First-principles data

Task: estimate the optB88-vdW//rev-vdW-DF2 result for the surface reaction CCHCHCHCCHCHC* + O* ⟶ CCHCHCCCHCHC* + OH* on the Pt(111) slab (remark: the same calculation in rev-vdW-DF2 missed its lab check).
Answer: activation energy relative to the separately adsorbed reactants 0.97 eV

Q: What does HISS give for B on C's site near the interface of SiO2 on the polar faces of 4H-SiC (1.3 Å into the 4H-SiC from interface 1, the Si face, (0001), of 4H-SiC against SiO2, at a site bonded to 4 Si) (remark: one site in one model; shallow levels aren't counted)?
A: The equilibrium charge state for EF = E_VBM of 4H-SiC is 0.00 e and the equilibrium defect charge with EF aligned to the bottom of the conduction band of 4H-SiC is -1 e.

Task: estimate the binary-encounter-Bethe (BEB) theory on G0W0 levels//ωB97X-D3(BJ) result for gaseous CHF2Br (name: bromodifluoromethane) (remark: not checked against measurements).
Answer: Maxwellian-averaged ionization rate coefficient at an electron temperature of 2 eV 1.2e-16 m³/s, Maxwellian-averaged ionization rate coefficient at an electron temperature of 3 eV 1.2e-15 m³/s, Maxwellian-averaged ionization rate coefficient at an electron temperature of 5 eV 8.5e-15 m³/s and Maxwellian-averaged ionization rate coefficient at an electron temperature of 10 eV 4.9e-14 m³/s

Task: estimate the r2SCAN meta-GGA result for a Ga atom (bonded to 4 O; 3.52 Å from the defect) at an O vacancy with one H 4.0 Å away (charge -1; as H on metal; the missing O was bonded to 1 Ga and 2 Zn; the metals nearest to the vacant site are Zn at 1.4 Å, Zn at 1.7 Å, Ga at 2.1 Å, Ga at 3.1 Å and Zn at 3.2 Å) in amorphous Ga-Zn-O with Ga:Zn = 1:2 (remark: not checked against measurements; a learned potential made the glass; metals trap two of the electrons, and in HSE06 such forms are almost never as stable as charge +1; without the cell's charged background, about 0.2 eV higher per unit of positive charge; with the core hole its sign may differ).
Answer: Ga 1s binding energy shift without final-state effects, relative to the Ga average in the defect-free film 0.20 eV and Ga 1s binding energy shift in the initial-state approximation, relative to the same atom without the defect 0.03 eV

Q: What does rev-vdW-DF2 give for a 4-layer stack of BN in Ab Bc Cb Ba stacking (sites lettered from the bottom, anions in capitals) (remark: not checked against measurements; this method probably binds layers somewhat too strongly)?
A: The interlayer E_bind (per interface) is 21.08 meV/Å^2.

Task: estimate the HSE06 hybrid DFT result for a defect pair of Ga-site In and Ga-site B (In(Ga)–B(Ga)) in gallium(III) nitride (lowest-energy configuration for each charge state) (remark: not checked against measurements).
Answer: thermodynamic transition level ε(+1/0) relative to the valence band maximum at a hydrostatic volumetric strain of +1.5% 0.260 eV, (+1/0) charge transition level above the VBM at -2% biaxial strain in the (001) plane 0.016 eV, (+1/0) charge transition level above the VBM at +2% biaxial strain in the (001) plane 0.065 eV, defect level E(+1/0) − Ev in the most stable orientation, uniaxially stressed along [100] to -1% strain 0.075 eV and defect level E(+1/0) − Ev in the most stable orientation, uniaxially stressed along [100] to +1% strain 0.110 eV

Q: What does r2SCAN+rVV10 give for monoclinic ZrO2, space group P21/c, doped with gadolinium (12.5% of cation sites) and containing 3.12% compensating oxygen vacancies (film constrained in plane to the (001) net of the polar phase, biaxially strained by +2%, own lowest-energy orientation, alloy modeled by one Zr28Gd4O62 SQS) (remark: not checked against measurements)?
A: The short lattice constant of the pseudocubic cell is 5.188 Å, the intermediate pseudo-cubic cell parameter is 5.212 Å and the longest edge of the pseudocubic cell is 5.399 Å.

Task: estimate the r2SCAN on r2SCAN+rVV10 geometries result for a surface Rh atom (bonded to 9 Rh, and to Cl of the adsorbate; level with the adsorbate-free surface's top heavy atom; one of 4 alike) beside the adsorbed product of the step TaCl5 → TaCl4* + Cl* on bare Rh(111) (coverage 1.01 per nm²) (remark: the product may have lower forms).
Answer: ground-state partial charge on Rh from Bader analysis 0.08 e, Bader charge of Rh with the core hole (hole charge included) -0.05 e and spread of the Rh 3d5/2 initial-state shifts across like atoms (highest minus lowest) 0.12 eV

Task: estimate the RPBE result for diffusion of N in the plane of the coincidence interface of Ir(111) with Si-terminated 3C-SiC(111) (lattices matched 4:3 by surface cells, in-plane rotation 30°, SiC lattice strained to fit by 1.9% and 1.9%) (remark: the same calculation in r2SCAN missed its lab check; an idealized interface).
Answer: segregation energy relative to the most stable site in bulk Ir (negative = favourable) -1.68 eV

Q: What does binary-encounter-Bethe (BEB) theory on G0W0 levels//ωB97X-D3(BJ) give for gaseous GaMe(nBu) (name: butyl(methyl)gallium) (remark: not checked against measurements)?
A: The Maxwellian-averaged ionization rate coefficient at an electron temperature of 2 eV is 9.2e-16 m³/s, the Maxwellian-averaged ionization rate coefficient at an electron temperature of 3 eV is 5.4e-15 m³/s, the Maxwellian-averaged ionization rate coefficient at an electron temperature of 5 eV is 2.9e-14 m³/s and the Maxwellian-averaged ionization rate coefficient at an electron temperature of 10 eV is 1.4e-13 m³/s.

Q: What does r2SCAN-D4//ωB97X-D3(BJ) give for the reactant complex of the gas-phase oxidative addition Ir(MeCp) + Cl2 → Ir(MeCp)Cl2 (triplet) (remark: not checked against measurements; strong spin-orbit coupling is left out)?
A: The ΔH(298 K) relative to separated reactants is -22.7 kJ mol⁻¹.

Q: What does r2SCAN+rVV10 give for the reaction OH* + H2O2 → OOH* + H2O (surface group's replacement) on hydroxylated wurtzite ZnO(0001) (5.6 bridging OH nm⁻²) (periodic surface cell, 1.08 nm²) (remark: the polar slab has an unscreened field; the product isn't quite the equation's)?
A: The d_Zn-O (new bond, final state) is 2.18 Å.

Task: estimate the HISS result for H interstitial near the HfO2–Ge(001) interface (interface 2, lower Ge (001) face/HfO2, 5.3 Å on the Ge side, 2 Ge coordination for charge +1, 1 Ge coordination for charge -1) (remark: one site in one model; shallow levels aren't counted; its depth differs with its charge).
Answer: ground-state charge state in the p-type limit (EF at the Ge VBM) 1 e and stable charge state at the Ge CBM -1 e

Task: estimate the RPBE//rev-vdW-DF2 result for surface decomposition of AlH(CH2CHCH2)* to Al(CH2CHCH2)* + H* on the Al termination of Ni2Al3(10-11).
Answer: Ea from the adsorbed reactant 0.33 eV

Q: What does DD-PBE0 on HSE06 geometries give for La on Zr's site next to Ta on Zr's site in monoclinic ZrO2 (space group P21/c) (charge +1, spin 1/2, about C1 symmetry, nucleus: Zr with 7 O at 2.01 to 2.38 Å, 2.22 Å from the atom with the most spin) (remark: hardly checked against measurements for such a metal; a lower, rearranged state exists; the isotropic part lacks core polarization)?
A: The axial hyperfine parameter b of ⁹¹Zr (defined by A∥ = a + 2b) is -2.16 MHz.

Q: What does PBEsol on HSE06 geometries give for a defect pair of Hf-site Al and Hf-site Al (Al(Hf)–Al(Hf)) in HZO (space group Pc, no. 7) (polar orthorhombic phase, Hf and Zr in alternate (001) planes, charge -1, spin 1/2, about C1 symmetry, nucleus: Zr with 7 O at 2.03 to 2.33 Å, 2.22 Å from the atom with the most spin) (remark: this charge is never the stable one; the isotropic part is numerically unsure by about 3 MHz; the isotropic part lacks core polarization)?
A: The a_iso(⁹¹Zr) is 3.77 MHz.